Computed values

DD-PBE0 on HSE06 geometries predicts that Zr replacing Hf adjacent to Ta replacing Hf (Zr_Hf–Ta_Hf) in polar orthorhombic HfO2 (Pca21) (charge -1, spin 1, about C1 symmetry, nucleus: Hf with 7 O at 2.05 to 2.23 Å, 3.42 Å from the atom with the most spin) (remark: hardly checked against measurements for such a metal; the electron may be partly the host's own; the isotropic part lacks core polarization) has an isotropic hyperfine coupling constant of ¹⁷⁷Hf of 9.30 MHz and an axial part (A∥ − A_iso)/2 of the ¹⁷⁷Hf hyperfine tensor of 0.22 MHz.